amorphous InGaZnO4 (a-InGaZnO4), O atom (bonded to 1 In, 1 Ga and 1 Zn; 3.37 Å from the defect) at an O vacancy holding two H (charge 0; as two H on metals; the missing O was bonded to 2 In and 1 Ga; nearest metals In at 2.0 Å, Ga at 2.0 Å, In at 2.9 Å, Ga at 3.6 Å and Ga at 3.9 Å) / r2SCAN (remark: not checked against measurements; a learned potential made the glass; includes a lasting rearrangement of the glass; with the core hole its sign may differ) / initial-state contribution to the O 1s binding energy shift from the average over O atoms in the defect-free film 0.13 eV / O 1s BE shift (initial state only, same atom, defective minus pristine) 0.37 eV
amorphous 4:1:1 indium-gallium-zinc oxide, O atom (bonded to 2 In and 2 Zn; 2.98 Å from the defect) at interstitial H (charge -1; as a hydroxyl; nearest metals Zn at 2.3 Å, In at 2.5 Å, In at 2.6 Å, In at 2.6 Å and In at 2.8 Å) / r2SCAN (remark: such values missed their lab check; a learned potential made the glass; it may ionize in a larger cell; metals trap two of the electrons, and in HSE06 such forms are almost never as stable as charge +1) / electric quadrupole coupling constant C_Q of the O-17 nucleus 2.00 MHz / asymmetry parameter η of the electric field gradient tensor 0.80